PET-MAD-S 1.6 (machine-learned potential) gives a Zr4AuAg(110) slab (space group P4/mmm, no. 123) (6.9 Å slab) a surface energy γ of 1.85 J m⁻².